formula; symmetry; theory; remark; energy of mixing ΔE_mix (reference states: La3Pt2 and La3Pd2, both in space group R-3) [meV per atom]
La9 Pd5 Pt1; P1; DFT-PBE; doubtful: it includes the strain energy of another functional's geometry; -1.257